With a tunnelling model on r2SCAN (VASP, relaxed), we obtain for a substitutional sulfur impurity at the amorphous-Co0.50Si0.50-on-Si contact (sample 2, atomic plane 2, Si site 4, first shell of 1 Co and 4 Si) a log₁₀ of contact resistivity ρc in Ω-cm² of -9.36. Calculations on wide sample 5 of the Si0.5Ge0.5/amorphous Ti0.50(Si,Ge)0.50 interface with Sb in place of Si at site 1 of layer 2 (surrounded by 2 Ge and 2 Si) with r2SCAN (VASP, relaxed) yield a segregation energy relative to the bulk of -0.804 eV, a ΦBn shift of -0.113 eV and a dopant-induced volume change of 7.86 Å3. With HSE06 (VASP, on relaxed structures), we obtain for O diffusion via the Si³⁺-AlH-Ge path, with AlH on the O site and Ge on the second Si³⁺ site, at the Si(110)/SiO2 interface (model D, across site 13, ∠Si-O-Si = 137°) a formation energy referenced to the atom in crystalline Si of -2.15 eV and a net energy change on hopping of 1.61 eV. With BEEF-vdW (Quantum ESPRESSO), we obtain for O2 on the oxygen-precovered (110) surface of tungsten (1/4 monolayer, +2% strain) an O2 dissociation activation energy Ea of 0.00 eV, an energy change on dissociative chemisorption of O2 of -7.89 eV and a work function before O2 adsorption of 5.00 eV. With r2SCAN (our DFT code, on a learned potential's structure, lead ang: 30), we obtain for a Σ3(111) grain boundary in Mo with O in hole 1 an area-specific resistance of 0.9009 fΩ m². With PET-MAD (a learned potential), we obtain for the C hop via O-Si⁴⁺-O (Si(001)/SiO2 interface, model B, around site 1, ∠Si-O-Si 123°/150°, strain ε = +4.0%) a formation energy referenced to the atom in crystalline Si of 3.13 eV and a net energy change on hopping of -0.833 eV. With a tunnelling model on HSE06 (VASP, unrelaxed), we obtain for In_Si at the a-Ti0.50Si0.50/Si interface (wide sample 10, layer 1, site 1, nearest neighbors: 1 Ti, 4 Si) a log₁₀ of contact resistivity ρc in Ω-cm² of -8.72. With a tunnelling model on HSE06 (our DFT code, unrelaxed), we obtain for a-Ti0.50Si0.50/Si interface model 14 with As_Si in plane 4 (site 4, 4 Si in the first shell) a log₁₀ of contact resistivity ρc in Ω-cm² of -9.53. With r2SCAN (our DFT code, on a learned potential's structure), we obtain for a Σ5(210) Cu GB with one O_Cu defect at the loose site and another at the tight site an area-specific resistance of 3.627 fΩ m². Calculations on the Σ5(210) CSL boundary of Cu (cell enlarged 5-fold) hosting S in interstitial cavity 1 with PET-MAD (a learned potential) yield a GB segregation energy E_seg per defect of -0.653 eV and an excess volume per unit area of 0.510 angstrom. With PET-MAD (a learned potential), we obtain for O on Pt(111) under -1.5% strain an O adsorption energy at 1/4 ML coverage of -1.99 eV, an adsorption energy of oxygen on increasing the coverage from 1/4 to 1/2 ML of -1.21 eV, an O adsorption energy (θ = 1/2 → 1 ML) of 0.0665 eV and a perpendicular O–substrate stretch at θ = 1/4 ML of 469 cm-1. Calculations on S_Si in the film at the a-Ti0.50Si0.50/Si interface (wide sample 4, site 1, coordination: 2 Ti, 4 Si) with PET-MAD (a learned potential, unrelaxed) yield a segregation energy relative to the bulk of -1.57 eV. With r²SCAN, we obtain for a Σ = 3 (111) boundary in iridium with one Si_Ir per 2× cell at the site of large free volume a GB segregation energy E_seg per defect of -0.307 eV, an excess volume per unit area of 0.994 angstrom and an area-specific resistance of 0.7924 fΩ m². With PET-MAD (a learned potential), we obtain for the C-doped Ru (11-22) GB (interstitial site 1) a GB segregation energy E_seg per defect of -0.998 eV and an excess volume per unit area of 0.279 angstrom. Calculations on W Σ5(310) GB (×2 cell) + C_i (site 1) + H_i (site 2) with r2SCAN (our DFT code, on a learned potential's structure) yield an area-specific resistance of 1.612 fΩ m². With PET-MAD (a learned potential), we obtain for atomic oxygen on a Rh monolayer on Tc/Rh(111) an O adsorption energy at 1/4 ML coverage of -2.53 eV, an adsorption energy of oxygen on increasing the coverage from 1/4 to 1/2 ML of -2.00 eV, an O adsorption energy (θ = 1/2 → 1 ML) of -0.972 eV and a perpendicular O–substrate stretch at θ = 1/4 ML of 474 cm-1. Calculations on the Si jump around site 16 (Si-O-Si bond angles of 140° and 162°) along O-Si⁴⁺-O in Si(001)/SiO2 interface model A with HSE yield a formation energy referenced to the atom in crystalline Si of 2.78 eV, a net energy change on hopping of 1.15 eV and a migration energy barrier of 2.30 eV. Calculations on the second variant of the (10-14) grain boundary in ruthenium with the atom at its most crowded site removed with LDA (CP2K, unrelaxed, minimal basis) yield an area-specific resistance of 0.5302 fΩ m². Calculations on O2 on Rh(1 ML)/Ru(0001) with 1/2 ML O* with PET-MAD (a learned potential) yield an O2 dissociation activation energy Ea of 0.00 eV and an energy change on dissociative chemisorption of O2 of -3.14 eV. Calculations on a-Ti0.33Si0.67/Si interface model 2 with Se_Si in plane 1 (site 1, 4 Si in the first shell) with r²SCAN yield a dopant-induced volume change of 8.91 Å3, a residual energy (dopant removed) of 0.00024 eV and a magnitude of the volume change remaining once the dopant is removed of 0.054 Å3. With PET-MAD (a learned potential, unrelaxed), we obtain for Se for Si in plane 1 (site 6, with 3 Ti and 3 Si as neighbours) at a contact of amorphous Ti0.50(Si,Ge)0.50 on Si0.5Ge0.5, wide sample 2 a segregation energy relative to the bulk of -1.78 eV. Calculations on the Ru (10-11) GB decorated with S on the dilated substitutional site with PET-MAD (a learned potential) yield a GB segregation energy E_seg per defect of 0.0220 eV, a grain boundary excess energy of 0.425 J m-2 and an excess volume per unit area of 1.14 angstrom. Calculations on the Cs atom moving along O-Si⁴⁺-O around site no. 5 (Si-O-Si bridges of 124° and 117°) at the interface between Si(111) and SiO2 in structural model A under a strain of -2.4% with PET-MAD (a learned potential) yield a formation energy referenced to the atom in crystalline Si of -3.89 eV and a net energy change on hopping of -1.98 eV. Calculations on O on Ir(111) under -3% strain with the mean of r2SCAN and BEEF-vdW yield an O adsorption energy at 1/4 ML coverage of -1.42 eV, an adsorption energy of oxygen on increasing the coverage from 1/4 to 1/2 ML of -1.10 eV, an O adsorption energy (θ = 1/2 → 1 ML) of 0.198 eV, an adsorbate-induced work function change at 1/4 ML of 0.33 eV, a perpendicular O–substrate stretch at θ = 1/4 ML of 523 cm-1 and a layer inversion energy for the two outermost layers under adsorbed oxygen of 0.00 eV per atom.